First-principles data

At the TPSSh level, rhombohedral Cd<sub>6</sub>HgS<sub>6</sub>Se (R3m) shows a theoretical largest gap near E<sub>F</sub> of 1.233 eV and a theoretical energy gap between occupied and unoccupied states of 1.233 eV.
According to HSE06 hybrid DFT, the point defect As<sub>P</sub> in alpha-SrGeP<sub>2</sub>O<sub>8</sub> (sublattice concentration 1/8) has a theoretical largest gap near E<sub>F</sub> of 6.210 eV and a theoretical energy gap between occupied and unoccupied states of 6.210 eV.
At the TASK level, In2Si2O7 (Fd-3m) shows a theoretical largest gap near E<sub>F</sub> of 3.527 eV and a theoretical energy gap between occupied and unoccupied states of 3.527 eV.
At the HSE06 hybrid DFT level, monoclinic Mg<sub>2</sub>CdZn<sub>4</sub>O<sub>7</sub> (Cm) shows a theoretical largest gap near E<sub>F</sub> of 2.679 eV and a theoretical energy gap between occupied and unoccupied states of 2.679 eV.
At the OFR2 level, a neutral N vacancy (next to 3 Sc and 3 Y) in Y3Sc2InN6 (P-3m1) (48-atom cell) shows a theoretical largest gap near E<sub>F</sub> of 0.423 eV and a theoretical energy gap between occupied and unoccupied states of 0.000 eV.
According to B3LYP, Hf substituting for Lu in Lu2MnSe4 (I41/amd) (1 in 8) (remark: doubtful: the moment doesn't fit the electron count, so bands are partly filled on this k-mesh) has a theoretical largest gap near E<sub>F</sub> of 1.453 eV, a theoretical energy gap between occupied and unoccupied states of 0.000 eV, a M<sub>tot</sub> per cell of 19.5 Bohr magnetons and a maximum atom-resolved spin moment of 4.396 Bohr magnetons.
At the HSE06 hybrid DFT level, Ir$_\text{Co}$ in TaCoSr$_2$O$_6$ (Fm$\bar{3}$m, cubic) (1 in 4) (remark: doubtful: a hybrid seldom loses a moment, so this one has probably kept a false state from its start) shows a theoretical largest gap near E<sub>F</sub> of 1.703 eV, a theoretical energy gap between occupied and unoccupied states of 1.180 eV, a M<sub>tot</sub> per cell of 0.000 Bohr magnetons and a maximum atom-resolved spin moment of 0.001 Bohr magnetons.
In experiments on undoped ZrV2O7 (Pa-3), the optical gap is 2.05 eV (ceramic, 298 K, UV-vis absorption). At the AK13 level, the point defect W<sub>Zr</sub> in cubic ZrV<sub>2</sub>O<sub>7</sub> (Pa-3) (sublattice concentration 1/4) (remark: doubtful: the moment doesn't fit the electron count, so bands are partly filled on this k-mesh) shows a theoretical largest gap near E<sub>F</sub> of 2.562 eV and a theoretical energy gap between occupied and unoccupied states of 0.000 eV.